DFT results

formula	symmetry	system	functional	remark	bulk modulus [GPa]
Ga₇As₅Sb₂	R3m	-	PET-OMAD-S+D3(BJ) (machine-learned potential)	-	64
TlCuSe	P6₃/mmc	-	PET-OMAD-S (machine-learned potential)	-	48
Rb₂BaCd₂S₄	C2/m	-	PET-MAD-S 1.6 (machine-learned potential)	-	17
Cd₄SSe₂Te	I-42m	-	DFT (r2SCAN)	-	51
TiCo₄Cu	F-43m	cell parameters taken from TiCo₄Pt	DFT-PBEsol	doubtful	159
Y3PdNiCuGa3	P-6	on the lattice of Y3PdNiCuAl3	DFT (r2SCAN)	-	88
Pb₆SiO₈	F-43m	-	SevenNet-0 (machine-learned potential)	-	24
RhPtAl2	Fm-3m	on the lattice of RhNiAl2	MACE-MPA-0 (machine-learned potential)	-	296
Co₃PtNi₂	I4₁/amd	-	PET-OMat-S (machine-learned potential)	-	168
PuGa3	Pm-3m	-	DFT-PBEsol	-	88
VNi5	C2/m	-	PET-OMat-S (machine-learned potential)	-	201
HfTa₂N	Cmc2₁	-	MACE-MPA-0 (machine-learned potential)	doubtful: it relaxed to a cell whose proportions differ from the given one's by over 8%	220
Ti2Nb2Cu3	P3m1	-	PET-MAD-S 1.6 (machine-learned potential)	-	148
NiFe₆Ge₆	Immm	-	MACE-MPA-0 (machine-learned potential)	-	127
CaLiGa3	I-4m2	-	hybrid DFT (HSE06)	-	50
CsKS	Pnma	cell parameters taken from RbKS	DFT-PBEsol	-	27
V5MoRu4	P4/mmm	-	MACE-MPA-0 (machine-learned potential)	-	237
ZrTl₆	Fm-3m	-	DFT-PBEsol	-	52
Ni₅PdAl₂	I4/mmm	-	EAM (force field)	-	86
CaBi₂ZrO₆	R3	-	SevenNet-0 (machine-learned potential)	-	69
Na₂Li₂CaBi₂	R-3m	-	vdW-DF-C09	-	26
MgLu2SiO6	R-3	-	MACE-MPA-0 (machine-learned potential)	-	111
LaZrP2	R-3m	-	PET-OMat-S (machine-learned potential)	-	97
VWMoSe₆	P3m1	-	r²SCAN+rVV10	-	48